Compound  Space group  Functional  Remark  Alloy formation enthalpy from the P6̄m2 parent compounds SrAuSb and CaAuSb [meV/atom]
SrCaAu₂Sb₂  Cm  PET-OMAD-S (machine-learned potential)  doubtful: the cell and its end members may not have kept one structure  6.757